DFT results

Compound; Symmetry; Case; Functional; Result
IrPb2O4; #139; -; BLYP; DOS near E_F (about ±0.2 eV) 0.536 states/eV per atom
AlCu2Co2Rh; #44; -; rMS-RPBEl; "DOS near E_F (about ±0.2 eV) 0.741 states/eV per atom; spin polarization ratio near the Fermi energy -43.38 %; maximum local spin moment 1.775 Bohr magnetons"
Ta5Ni; P4/mmm; -; SCAN; DOS near E_F (about ±0.2 eV) 1.129 states/eV per atom
Hf2NaCl6; #162; -; r2SCAN meta-GGA; DOS near E_F (about ±0.2 eV) 0.851 states/eV per atom
MoNi5Al4; P4/mmm; +1.5% biaxial strain in the (001) plane, other dimensions held; MS2; DOS near E_F (about ±0.2 eV) 0.634 states/eV per atom
Pb3Al2La2Ge; #156; +1.6% [11-20] uniaxial strain, lateral dimensions fixed; WC; DOS near E_F (about ±0.2 eV) 0.544 states/eV per atom
CoTaSc2; #44; -; DFT-LDA; "DOS near E_F (about ±0.2 eV) 1.016 states/eV per atom; Fermi-surface average of v_F 2.379 10⁵ m/s"
TaTi2C; #194; -; GGA-PBEsol; DOS near E_F (about ±0.2 eV) 0.922 states/eV per atom